Crystal & System & Method & Remark & ΔE‡_rev (adsorbed products → TS) [eV] \\
\hline
Si(110), with one H on each top Si atom & etch step (*Si)SiCl3 → *SiCl + SiCl2(g) (SiCl2 leaving; once the site has reacted with 2 HCl), 1.25 nm² cell & HSE06-D3(BJ)//r²SCAN+rVV10 & r2SCAN+rVV10 missed its lab check on barriers; a higher saddle may lie on the way; a lower path may exist; may include the relief of strain in an etched pit; other bonds change too & 1.41 \\